Computed values

Compound	Symmetry	Method	Result
La7NiRh4	Cm	r²SCAN	electric field gradient Vzz at Ni -2.73 ×10²¹ V/m²; quadrupole asymmetry parameter for nickel 0.19; magnitude of e²qQ/h at the Ni site 10.7 MHz; highest Ni NQR frequency 5.37 MHz
CaTi3O7	Pnma	r²SCAN	conduction-band effective mass 1.50 m_e
BaAgCuS2	Cmme	r²SCAN	electron effective mass along the c axis 0.35 m_e; effective electron mass in the a direction 0.42 m_e; electron effective mass along [010] 16 m_e
Ag5BiF8	I-4	r²SCAN	avg. Bader charge (Ag) 0.76 e; avg. Bader charge (Bi) 2.25 e; avg. Bader charge (F) -0.76 e